ScBiS2 (010) surface (C2/c), thickness t = 7.3 Å | HSE06 | electron affinity 3.80 eV
Zr2Al3 (100) surface (Fdd2), thickness t = 7.2 Å | LDA | density of states within about 0.2 eV of the Fermi level 0.864 states/eV per atom
TiIrZn2 (110) surface (F-43m), thickness t = 10.8 Å | PBEsol | calculated band gap 0.00 eV
WSSe (Pnma), sheet, 1 layer | r2SCAN+D3(BJ) | electron affinity 3.74 eV
CoPtCu2 (100) surface (I4/mmm), thickness t = 5.5 Å | AM05 | density of states within about 0.2 eV of the Fermi level 1.543 states/eV per atom | spin polarisation near the Fermi level -79.04 % | largest spin moment on one atom 1.950 μB
Sc3InN4 (001) surface (Pmmn), thickness t = 12.7 Å | r2SCAN+D3(BJ)-ATM+SOC | ionization energy 4.51 eV
Ag2GeSbS4 (Pmn21) | BEEF-vdW | density of states within about 0.4 eV of the Fermi level 0.128 states/eV per atom
Sr3YPd4 (Cm) | r2SCAN | density 6.243 g/cm³ | mean distance to the nearest neighbour 2.917 Å | lattice constant a 8.201 Å | lattice constant b 8.998 Å | lattice constant c 5.967 Å | β of the conventional cell 110.1 °